DFT results

Within Boltzmann equation in r2SCAN, sodium scandium sulfide (NaScS2) [R-3m] (temperature: 300) is found to have a Tr(κ_L)/3 at 300 K from DFT (r2SCAN) and the Boltzmann transport equation of 6.46 W/(m K), a lowest directional κ_L at 300 K (r2SCAN) of 3.27 W/(m K), a lattice thermal conductivity anisotropy κ_max/κ_min at 300 K (r2SCAN) of 2.5, a mean phonon Γ/ω (r2SCAN, 300 K) of 1.4 % and a coherence fraction κ_C/(κ_P + κ_C) at 300 K from r2SCAN BTE calculations of 2 %.

Within Boltzmann equation in r2SCAN, K2Zn2O3 [P21/c] (temperature: 300) is found to have a Tr(κ_L)/3 at 300 K from DFT (r2SCAN) and the Boltzmann transport equation of 3.70 W/(m K), a minimum over directions of the lattice thermal conductivity κ_l at 300 K from r2SCAN Boltzmann transport of 3.12 W/(m K) and a κ_L anisotropy (max/min) at 300 K from the r²SCAN phonon BTE of 1.44.

CsHfO(BO3) [P-62m] (temperature: 300) was studied in Boltzmann equation in r2SCAN, where its Tr(κ_L)/3 at 300 K from DFT (r2SCAN) and the Boltzmann transport equation equals 4.58 W/(m K), its lowest directional κ_L at 300 K (r2SCAN) equals 3.49 W/(m K), its lattice thermal conductivity anisotropy κ_max/κ_min at 300 K (r2SCAN) equals 1.9, its mean phonon Γ/ω (r2SCAN, 300 K) equals 1.7 % and its coherence fraction κ_C/(κ_P + κ_C) at 300 K from r2SCAN BTE calculations equals 7 %.

rhodium trifluoride [R-3c] (temperature: 300) was studied in Boltzmann equation in r2SCAN, where its Tr(κ_L)/3 at 300 K from DFT (r2SCAN) and the Boltzmann transport equation equals 26.35 W/(m K).

beryllium platinum selenide (Be3Pt2Se5) [I-4m2] (temperature: 300) was studied in Boltzmann equation in r2SCAN, where its Tr(κ_L)/3 at 300 K from DFT (r2SCAN) and the Boltzmann transport equation equals 28.55 W/(m K).

Within Boltzmann equation in r2SCAN+rVV10, strontium tin selenide (SrSn2Se4) [Ama2] (temperature: 300) is found to have a Tr(κ_L)/3 at 300 K from DFT (r2SCAN) and the Boltzmann transport equation of 0.42 W/(m K).

MgAl2As2S4 [P-3m1] (temperature: 300) was studied in Boltzmann equation in r2SCAN+rVV10, where its Tr(κ_L)/3 at 300 K from DFT (r2SCAN) and the Boltzmann transport equation equals 21.23 W/(m K), its minimum over directions of the lattice thermal conductivity κ_l at 300 K from r2SCAN Boltzmann transport equals 0.95 W/(m K), its ratio of the largest to the smallest principal lattice thermal conductivity at 300 K in r2SCAN with van der Waals interactions equals 33.1, its r2SCAN+vdW average phonon linewidth-to-frequency ratio at 300 K equals 0.9 % and its coherence fraction κ_C/(κ_P + κ_C) at 300 K from r2SCAN BTE calculations equals 0.0 %.

barium strontium copper oxide (BaSr3Cu8O16) [Cmmm] (temperature: 300) was studied in Boltzmann equation in r2SCAN, where its Tr(κ_L)/3 at 300 K from DFT (r2SCAN) and the Boltzmann transport equation equals 10.71 W/(m K), its lowest directional κ_L at 300 K (r2SCAN) equals 2.52 W/(m K), its lattice thermal conductivity anisotropy κ_max/κ_min at 300 K (r2SCAN) equals 10.4 and its mean phonon Γ/ω (r2SCAN, 300 K) equals 1.8 %.